First-principles data

BaIn2Te2Se2 (C2)
functional: GGA-PBEsol
K0: 26 GPa

MgRh2 (Fd-3m)
functional: HSE
K0: 167 GPa

Ba4AsBiO (I4mm)
functional: PET-OMAD-S (machine-learned potential)
K0: 32 GPa

LiSc2TaO6 (P21/c)
functional: GGA-PBEsol
K0: 113 GPa

BeZn2CdSeTe3 (Pm)
functional: GGA-PBEsol
K0: 53 GPa

Ag2Sb (Fm-3m)
functional: GGA-PBEsol
K0: 75 GPa

Ca3CdO4 (Pmmm)
functional: MACE-MPA-0 (machine-learned potential)
K0: 107 GPa

SrCaMgTeO6 (Cm)
functional: optPBE-vdW
K0: 123 GPa